Within ωB97M-V/SMD//B3LYP-D4, the breaking of the Ga-O bond by aqueous F⁻ in gallium silicate modeled as the cluster Ga(OH)$_{2}$(H$_{2}$O)-OSi(OH)$_{3}$ (1 M etchant, 3 more waters treated explicitly, bond from the metal to the incoming group forms first) (remark: this method missed its lab check; includes the metal's uptake of water; the metal may hold too few waters; forms with a further bridge, which can be much lower, were left out) is found to have an electronic energy of the exit-channel complex relative to the separated-reactant asymptote of -99.1 kJ mol⁻¹.